Calculated properties

According to r²SCAN+rVV10, (NO2)SbF6 (space group Cmmm) has an occupation n_2p per O atom of 3.9, a normalized first moment of the occupied O 2p projected density of states about the VBM of -6.26 eV, an occupation n_2p per F atom of 5.6 and a normalized first moment of the occupied F 2p projected density of states about the VBM of -1.29 eV.
At the r²SCAN level, Cr4GaC2As (space group P-6m2, hexagonal) shows an occupation n_2p per C atom of 3.3, an E_F-referenced center of mass of the occupied C 2p partial DOS of -4.39 eV, an occupation n_4s per As atom of 1.6, an E_F-referenced center of mass of the occupied As 4s partial DOS of -11.70 eV, an occupation n_4p per As atom of 3.6 and an E_F-referenced center of mass of the occupied As 4p partial DOS of -4.05 eV.
According to r²SCAN+U, V6O7F5 (space group P1, triclinic) has an occupation n_3d per V atom of 3.0, a normalized first moment of the occupied V 3d projected density of states about the VBM of -2.87 eV, an occupation n_2p per O atom of 4.9, a normalized first moment of the occupied O 2p projected density of states about the VBM of -4.45 eV, an occupation n_2p per F atom of 5.6 and a normalized first moment of the occupied F 2p projected density of states about the VBM of -6.90 eV.
At the r²SCAN+rVV10 level, Gd6NiTe2 (space group P-62m, hexagonal) shows an occupation n_5d per Gd atom of 2.3, an E_F-referenced center of mass of the occupied Gd 5d partial DOS of -1.90 eV, an occupation n_4f per Gd atom of 7.0, an E_F-referenced center of mass of the occupied Gd 4f partial DOS of -5.67 eV, an occupation n_3d per Ni atom of 8.8 and an E_F-referenced center of mass of the occupied Ni 3d partial DOS of -1.94 eV.